| crystal | system | functional | remark | result |
|---|---|---|---|---|
| lithium–cadmium neutral-atom pair in isolation | head-on approach along the lowest potential curve found, at the stated c.m. energy | scalar-relativistic MP2 | not checked against measurements | distance of closest approach (at 1 eV) 2.058 Å; distance of closest approach (at 3 eV) 1.714 Å; distance of closest approach (at 10 eV) 1.319 Å; distance of closest approach (at 30 eV) 1.017 Å; distance of closest approach (at 100 eV) 0.741 Å; distance of closest approach (at 300 eV) 0.513 Å |
| interstitial O in non-crystalline In-Zn oxide of metal ratio In:Zn = 1:5 | at a site where it rests at charge 0 as a peroxide ion, with O bonded to In at 2.19 Å, Zn at 2.32 Å, and O bonded to Zn at 1.99 Å, Zn at 2.02 Å, In at 2.34 Å, Fermi level at the conduction band minimum, against ½O2 | HISS | a learned potential made the glass; not checked against measurements, and a related check on crystals missed; a single hole may be bound too weakly; one site in one model | formation energy (charge -1) -0.66 eV |
| the reaction cyclo[C(C(C)(CH2))CHCHCCHCH]* → cyclo[C(C(C)(CH))CHCHCCHCH]* + H* on Ru(10-11) | - | RPBE//rev-vdW-DF2 | - | activation barrier from the adsorbed reactant 0.85 eV |
| gas-phase reaction In(NH2) → In + NH2 | - | a collision-limit estimate on CCSD(T)//PBE0-D3(BJ) | not checked against measurements; spin-orbit coupling is treated only roughly | log10 of an upper bound on the high-pressure rate constant in s⁻¹ (200 °C) -17.1; log10 of an upper bound on the high-pressure rate constant in s⁻¹ (300 °C) -11.4; log10 of an upper bound on the high-pressure rate constant in s⁻¹ (400 °C) -7.5 |
| a-SiO2 with a surface OH coverage of 4.1 per nm² | (1-ethyl-1,4-cyclohexadiene)(ethylbenzene)ruthenium adsorbed on a full inhibitor layer of bis(dimethylamino)dimethylsilane (bound by SiMe2(NMe2)2 + H* → SiC4H12N* + C2H7N; 2.1 per nm²), less one molecule per cell,, lateral cell area: 1.45 nm² | rev-vdW-DF2//r2SCAN+rVV10 | not checked against measurements; one patch of a glass that a learned potential made; the reference layer relaxed to a lower form; the slab has a lower form | molecular adsorption energy (negative if bound) -0.96 eV |
| elementary step H2O* + Br* → HBr* + OH* on Mo(110) | - | optB88-vdW//rev-vdW-DF2 | not checked against measurements | reaction energy (each species adsorbed separately) 1.11 eV |
| reaction IrCp(CO)2* → Ir(CO)2* + (Cp)* on Ir(211) | - | harmonic transition-state theory on r2SCAN+rVV10//rev-vdW-DF2 | the same calculation in rev-vdW-DF2 missed its lab check on barriers; the barrier may be too low, as DFT didn't follow the whole path; it probably has a faster way to split; an earlier saddle may be higher | log10 of the backward rate constant in s⁻¹ (300 °C, per site at unit coverages) 5.2; log10 of the reaction probability per collision from the gas (300 °C) 0.0 |
| a-In–Ga–Zn–O with cation ratio In:Ga:Zn = 2:2:1 | O atom (bonded to 4 In at 2.12 to 2.26 Å), melt-quench model no. 2, without defects | r2SCAN meta-GGA | such values missed their lab check; a learned potential made the glass | quadrupole coupling C_Q of ¹⁷O -3.02 MHz; field-gradient asymmetry η 0.57 |
| a regular As-As bond near the interface of Al2O3 on As-terminated In0.5Ga0.5As(001) | 1.2 Å into the In0.5Ga0.5As from interface 1, the upper As-terminated (001) face of In0.5Ga0.5As against Al2O3, at a site bonded to 1 As + 1 Ga + 1 In | HSE06 hybrid DFT | one site in one model; this method missed its lab check | isotropic As-75 hyperfine coupling of the atom with the most spin (charge state +1) 99.3 MHz |
| first transition state in the aqueous cleavage of the Si-O bond of SiF-O at a corner of the cage Si4O6, whose other corners bear H (a cluster model of SiO2) by F⁻ | 3 further explicit waters, etchant at 1 mol/L, associative path; at this point: Si-F forms | ωB97M-V/SMD//B3LYP-D4 | - | Si-O Wiberg bond order (bond to the leaving group) 0.71; intrinsic atomic orbital charge on the central Si 1.99 e; intrinsic atomic orbital charge on the leaving O -1.00 e; Si-F Wiberg bond order (forming bond) 0.06 |
| monoclinic HfO2(001) film on an amorphous SiO2 substrate | interstitial Hf (charge -2; 1.1 Å into the amorphous SiO2 from the interface; nearest its centre are Hf at 0.0 Å, O at 1.9 Å and O at 2.0 Å) in a stack | PBEsol on HSE06 geometries | atoms' shifts narrowly missed their lab check; one small model of the interface; includes a wider rearrangement of the stack; atoms move off their sites | initial-state Si 2p binding-energy shift caused by the defect (one atom 3.3 Å from the defect's centre) -3.26 eV; initial-state Hf 4f binding-energy shift caused by the defect (one atom 3.4 Å from the defect's centre, the lower in value of 2 sorts there) -1.06 eV; initial-state Hf 4f binding-energy shift caused by the defect (mean over 2 atoms 3.4 Å from the defect's centre, the higher in value of 2 sorts there) -0.73 eV; initial-state Si 2p binding-energy shift caused by the defect (one atom 3.5 Å from the defect's centre, the lower in value of 2 sorts there) -2.31 eV; initial-state Si 2p binding-energy shift caused by the defect (one atom 3.5 Å from the defect's centre, the higher in value of 2 sorts there) -0.87 eV; initial-state O 1s binding-energy shift caused by the defect (one atom 3.7 Å from the defect's centre, the lower in value of 2 sorts there) -1.48 eV |
| [Cu(C2H4NO2)2(H2O)](aq) | square pyramidal, doublet, ligand bound by 2 amine N and 2 carboxyl O; ligand, in any protonation state: glycinate | ωB97M-V/SMD//B3LYP-D4 with no outer waters | - | Wiberg bond order from Cu to the ligand's carboxyl O 0.21; Wiberg bond order from Cu to the ligand's amine N 0.23; Wiberg bond order from Cu to water 0.05 |